DFT results

Formula & Case & Functional & Remark & Result \\
\hline
reaction Cu(Me-amd)* → Cu(CH3NC(CH3)NCH2)* + H* on Al-terminated θ-CuAl2(001) precovered with 15.7 Al per nm² & 1.46 nm² cell, Me-amd: N,N'-dimethylacetamidinate & rev-vdW-DF2 & this method missed its lab check on clean surfaces' barriers; the surface itself rearranges; an adsorbed state may be short-lived; no saddle was found on the path & E_max(proposed path) − E(adsorbed reactant) 1.51 eV \\
the reaction Mo(HBr)NBr3* → MoNBr3* + HBr* on Mo/N-terminated β-Mo2N(001) & - & r2SCAN+rVV10//rev-vdW-DF2 & the same calculation in rev-vdW-DF2 missed its lab check; the program warned about an electronic state; no saddle was found on the path & E_max(proposed path) − E(adsorbed reactant) 0.44 eV \\
the reaction Al(EtCp)I* → AlI* + (EtCp)* on Al-terminated Ni2Al3(10-11) & - & rev-vdW-DF2 & this method missed its lab check; no saddle, as the path falls straight to the products & E_max(proposed path) − E(adsorbed reactant) 0.16 eV \\
surface reaction Hf(NH)F4(ads) → Hf(HF)NF3(ads) on HfN(100) with Hf/N termination & - & optB88-vdW//rev-vdW-DF2 & the same calculation in rev-vdW-DF2 missed its lab check; no saddle, and the path may rise further & E_max(proposed path) − E(adsorbed reactant) 3.50 eV \\
reaction Rh(CH2CHCH2)(CO)2* → Rh(CH2CHCH2)(CO)* + CO* on Si-terminated MnP-type RhSi(011) (axes b < a < c) precovered with 12.6 H per nm² & 1.58 nm² of surface per periodic cell & r2SCAN+rVV10//rev-vdW-DF2 & the same calculation in rev-vdW-DF2 missed its lab check on clean surfaces' barriers; the layer rearranges into a higher form than its reference, and a lower one may exist; the surface itself rearranges; no saddle was found on the path & E_max(proposed path) − E(adsorbed reactant) 1.30 eV \\
dissociation of adsorbed MoO2I2 into adsorbed MoO2I and I on I-precovered Mo(110) (5.3 I atoms per nm²) & 1.12 nm² of surface per periodic cell & RPBE//rev-vdW-DF2 & the layer rearranges into a higher form than its reference, and a lower one may exist; no saddle, and the path may rise further & E_max(proposed path) − E(adsorbed reactant) 0.51 eV; maximum energy along the proposed reaction path, relative to the gas-phase reactant 0.15 eV \\
elementary step Ti(CH3)2* → Ti(CH3)* + CH3* over Si/Ti-terminated C54-TiSi2(131) with lattice axes ordered a < b < c & - & optB88-vdW//rev-vdW-DF2 & the same calculation in rev-vdW-DF2 missed its lab check; the surface itself rearranges; no saddle was found on the path & E_max(proposed path) − E(adsorbed reactant) 1.09 eV \\
reaction Ru(C6H6)(chd)* → Ru(C6H6)* + chd* on Al-terminated RuAl(100) precovered with 22.3 Ru per nm² & 1.61 nm² cell, chd: 1,3-cyclohexadiene & r2SCAN+rVV10//rev-vdW-DF2 & the same calculation in rev-vdW-DF2 missed its lab check on clean surfaces' barriers; the surface itself rearranges; may include the slab's own magnetism; an adsorbate's ring lies on the surface, and has nearly left its metal; it may split as it lands; the search may have missed a lower arrangement of the layer; no saddle, and the path may rise further & E_max(proposed path) − E(adsorbed reactant) 1.74 eV \\
surface Ni(CO)4 splitting into Ni(CO)3 and CO, all adsorbed, on Al/Ni-terminated NiAl(110) precovered with 2.1 CH3CH(CH2)CH3 per nm² & 0.94 nm² of surface per periodic cell & optB88-vdW//rev-vdW-DF2 & the same calculation in rev-vdW-DF2 missed its lab check on clean surfaces' barriers; an adsorbed state may be short-lived; no saddle, as the path falls straight to the products & E_max(proposed path) − E(adsorbed reactant) 0.05 eV \\
reaction Hf(cyclo[CCHCHCHCH])CpCl2* → HfCpCl2* + cyclo[CCHCHCHCH]* on Si-terminated HfSi(210) (axes b < c < a) & - & optB88-vdW//rev-vdW-DF2 & the same calculation in rev-vdW-DF2 missed its lab check; an adsorbate's ring lies on the surface, and has nearly left its metal; no saddle was found on the path & E_max(proposed path) − E(adsorbed reactant) 0.55 eV \\
dissociation of adsorbed O3 into adsorbed O2 and O on O-precovered Ru(10-15) (8.9 O atoms per nm²) & 1.35 nm² of surface per periodic cell & rev-vdW-DF2 & this method missed its lab check on clean surfaces' barriers; an adsorbed state may be short-lived; it may split as it lands; the layer rearranges into a higher form than its reference, and a lower one may exist; the search may have missed a lower arrangement of the layer; the barrier may be far too high, as the top wasn't joined to the reactant; no saddle, as the path falls straight to the products & E_max(proposed path) − E(adsorbed reactant) 0.35 eV \\
SiH4(ads) → SiH3(ads) + H(ads) on iPr-amd-precovered (1.3 nm⁻²) Ni/Si-terminated NiSi(111) & 1.54 nm² cell, iPr-amd: N,N'-diisopropylacetamidinate & rev-vdW-DF2 & this method missed its lab check on clean surfaces' barriers; an adsorbed state may be short-lived; no saddle was found on the path & E_max(proposed path) − E(adsorbed reactant) 0.16 eV \\
the reaction AlH(CH3)2* → AlH(CH3)* + CH3* on Al-terminated γ-TiAl(110) precovered with 7.3 I per nm² & 1.37 nm² cell & r2SCAN+rVV10//rev-vdW-DF2 & the same calculation in rev-vdW-DF2 missed its lab check on clean surfaces' barriers; the surface itself rearranges; the layer rearranges into a lower form than its reference; an adsorbed state may be short-lived; the layer has a lower arrangement that the search missed; the barrier may be too high, as the path starts above the reactants' lowest state; counts from the reactant's rearranged layer; the top may be too high, as its layer is in a higher form than the reactant's; the search may have missed a lower arrangement of the layer; may include a further rebuilding of the surface; no saddle was found on the path; the slab's lower magnetic state isn't used & E_max(proposed path) − E(adsorbed reactant) 0.94 eV \\
RhCl(PF3)2* → Rh(PF3)2* + Cl* on Rh(211) already carrying 4.5 × 10¹⁴ Si adatoms/cm² & 1.78 nm² of surface per periodic cell & optB88-vdW//rev-vdW-DF2 & the same calculation in rev-vdW-DF2 missed its lab check on clean surfaces' barriers; a bond is so stretched that an adsorbate may be little more than its pieces; it may split as it lands; the barrier may be far too high, as the path may not begin at the reactant's lowest pose; the barrier may be far too high, as the top wasn't joined to the reactant; no saddle, as the path falls straight to the products & E_max(proposed path) − E(adsorbed reactant) 0.28 eV \\